Q: What does HSE06+D3(BJ) give for UO<sub>2</sub>Br in Cmcm, No. 63?
A: The net magnetization is 0.25 Bohr magnetons per atom.

Task: estimate the DFT-LDA result for Sr<sub>3</sub>TiFe<sub>2</sub>O<sub>9</sub> in P4/mmm, No. 123 ([110] axis strained uniaxially by +1.6%).
Answer: net magnetization 0.44 Bohr magnetons per atom